CdSnP₂ in P3m1
functional: PET-OMat-S (machine-learned potential)
bulk elastic modulus: 51 GPa